[DFT-LDA] Sc2In4Te5S3 in Pm, No. 6 (remark: doubtful: it includes the strain energy of another functional's geometry): mixing enthalpy with respect to R-3m ScIn2Te4 and R-3m ScIn2S4 = 22.54 meV/atom